DFT results

Q: What does DFT-r2SCAN give for the Dy-Ni-In compound DyNi9In2 (space group P4/mbm)?
A: The states at the Fermi level per eV per atom of its element (Dy 5d) is 0.30, the states at the Fermi level per eV per atom of its element (Ni 3d) is 0.82, the states at the Fermi level per eV per atom of its element (In 5s) is 0.060 and the states at the Fermi level per eV per atom of its element (In 5p) is 0.25.

Task: estimate the r²SCAN+rVV10 result for La4Bi2AsN2 (space group C2/m).
Answer: elastic constant (C44) 30.5 GPa, elastic constant (C55) 11.4 GPa, elastic constant (C66) 33.2 GPa, elastic constant (C15) 8.0 GPa, elastic constant (C25) 0.8 GPa and elastic constant (C35) 3.8 GPa

Q: What does r²SCAN+rVV10 give for AgInGa2Cl8 (space group P-3)?
A: The volume is 26.0 Å³ per atom.

Q: What does DFT-r2SCAN give for calcium rhodium nitride (Ca3RhN3) (space group Cmcm)?
A: The nearest neighbours (Rh–N) is 1.90 Å and the nearest neighbours (Ca–N) is 2.35 Å.

Task: estimate the r²SCAN+rVV10 result for C14H15NO (space group P-1).
Answer: quadrupole coupling size (N) 5.89 MHz and highest NQR line (N) 4.57 MHz

Q: What does DFT-r2SCAN give for barium copper nitride (BaCuN) (space group C2/c)?
A: The elastic constant (C11) is 84.5 GPa, the elastic constant (C12) is 42.0 GPa, the elastic constant (C13) is 40.6 GPa, the elastic constant (C22) is 84.8 GPa, the elastic constant (C23) is 49.2 GPa and the elastic constant (C33) is 89.9 GPa.

Q: What does r²SCAN+rVV10 give for UH2Cl2 (space group R-3m)?
A: The electron mass (in the ab plane) is 3.2 m_e.

Q: What does r²SCAN+U give for nickel uranium oxide (NiU2O6) (space group P321)?
A: The mean electron effective mass is 17.00 electron masses.

Task: estimate the DFT-HSE06 result for vanadium oxide (VO2) (space group P-1).
Answer: calculated least direct gap 2.47 eV

Q: What does DFT-r2SCAN give for the Ca-Ta-Pt-Ga compound Ca2TaPt4Ga3 (space group P-4m2) (remark: metallic, and in good metals electrons carry most of the heat)?
A: The bulk over shear modulus is 3.42, the longitudinal sound speed is 4.00 km/s, the transverse sound speed is 1.84 km/s, the mean sound speed is 2.07 km/s, the Debye temperature is 231 K and the minimum lattice thermal conductivity is 0.60 W/(m K).

Q: What does r²SCAN+U give for CrIrSbO6 (space group P42nm)?
A: The electron mass (in the ab plane) is 4.7 m_e and the electron mass (along c) is 13 m_e.

Q: What does DFT-r2SCAN give for manganese platinum antimonide (MnPt6Sb) (space group P4/mmm)?
A: The volume is 15.8 Å³ per atom.

Task: estimate the r²SCAN+rVV10 result for the 121Sb Mössbauer spectrum of La3Sb2S (space group Immm).
Answer: isomer shift against InSb (Sb) 1.08 mm/s, quadrupole coupling (Sb) 0.34 mm/s, field gradient Vzz (Sb) -0.77 ×10²¹ V/m² and field gradient's asymmetry (Sb) 0.88

Q: What does r²SCAN+U give for potassium thallium uranium bromide (K2TlUBr8) (space group P2/m)?
A: The volume is 39.3 Å³ per atom.

Task: estimate the DFT-r2SCAN result for the Mg-Pt-Sn compound MgPt3Sn5 (space group C2/c).
Answer: formation energy -0.57 eV per atom

Q: What does DFT-r2SCAN give for magnesium gallium aluminum germanide (MgGaAlGe) (space group Pm)?
A: The absorption of a small sphere in water (400 to 700 nm) is 5.6 μm²/μm³ and the absorption of a small sphere in water (700 to 1350 nm) is 2.1 μm²/μm³.

Task: estimate the DFT-r2SCAN result for Mg5Tl2 (space group Ibam).
Answer: electrons per atom (filled shells, Tl 6s) 1.7, band centre from the Fermi level (filled shells, Tl 6s) -7.21 eV, electrons per atom (filled shells, Tl 6p) 3.9 and band centre from the Fermi level (filled shells, Tl 6p) -2.43 eV

Task: estimate the r²SCAN+rVV10 result for C6H6O3 (space group P-1).
Answer: distance to the next valence band 0.73 eV

Q: What does r²SCAN shifted to the HSE06 gap give for barium beryllium oxide (Ba3Be2O5) (space group P21/c)?
A: The onset of direct absorption at 1 per μm is 5.47 eV, the calculated onset above band gap is 0.44 eV, the onset of direct absorption at 10 per μm is 6.09 eV, the direct absorption at 589 nm is 0.00 per μm and the efficiency of an ideal solar cell 0.5 μm thick by direct absorption is 0.0 %.

Task: estimate the DFT-r2SCAN result for the Ta-Au compound TaAu5 (space group C2/m).
Answer: unscreened plasma energy of free electrons 4.64 eV, least unscreened plasma energy over polarisations 3.41 eV, lowest plasmon 21.34 eV, plasmonic quality −ε1/ε2 at 633 nm 0.27, sunlight absorbed by an opaque piece 39 % and daylight through a 10 nm film 27 %

Q: What does DFT-r2SCAN give for ZrNb3V8 (space group P3m1)?
A: The states at the Fermi level per eV per atom of its element (Zr 4d) is 0.86, the states at the Fermi level per eV per atom of its element (Nb 4d) is 0.77 and the states at the Fermi level per eV per atom of its element (V 3d) is 1.15.

Task: estimate the r²SCAN+rVV10 result for the Ba-Zn-Bi compound Ba2ZnBi5 (space group I4mm).
Answer: reflectance (450 nm) 54 %, reflectance (550 nm) 59 %, reflectance (633 nm) 67 % and reflectance (650 nm) 68 %

Task: estimate the r²SCAN+rVV10 result for sodium bismuth indium bromide (NaBiIn2Br6) (space group P21/c).
Answer: energy above hull 64 meV/atom, cohesive energy 2.76 eV/atom, density 4.85 g/cm³ and formation energy with spin-orbit coupling -0.933 eV/atom

Q: What does r²SCAN+U give for zinc cobalt oxide (Zn5Co19O32) (space group R3m)?
A: The formation energy is -1.39 eV per atom.